First-principles data

At the LAK on r2SCAN geometries level, an O atom (bonded to 3 In; to 4 In without the defect; 2.58 Å from the defect) at an O vacancy holding one H (charge -1; as H on metal; the missing O was bonded to 3 In and 1 Ga; nearest metals Zn at 1.4 Å, In at 1.8 Å, In at 2.3 Å, Ga at 3.0 Å and Ga at 3.5 Å) in amorphous InGaZnO₄ with a low mass density of 5.53 g cm⁻³ (remark: such values missed their lab check; a learned potential made the glass; metals trap two of the electrons, and in HSE06 such forms are almost never as stable as charge +1; includes a lasting rearrangement of the glass) shows a ¹⁷O quadrupolar coupling constant C_Q of 4.71 MHz.